Calculated properties

## BN (F-43m), Ni on B's site
r²SCAN results
unpaired electrons (charge +2): 1
unpaired electrons (charge +1): 2
unpaired electrons (charge 0): 3
unpaired electrons (charge -1): 2
unpaired electrons (charge -2): 1
local moment on the Ni atom (charge +2, in its PAW sphere): 0.66 μB

## zinc-blende AlP, C interstitial defect
r²SCAN results
remark: the spin is unsure; a lower state may be missing
unpaired electrons (charge +2): 0.0
unpaired electrons (charge +1): 1
unpaired electrons (charge 0): 2
unpaired electrons (charge -1): 1
unpaired electrons (charge -2): 0.0
local moment on the C atom (charge +1, in its PAW sphere): 0.35 μB